Within r²SCAN, a neutral In vacancy in YScInN3 (space group Imm2) (30-atom cell) is found to have a M$_{tot}$ per cell of 2.926 μ_B and a maximum site-projected spin moment of 0.297 μ_B.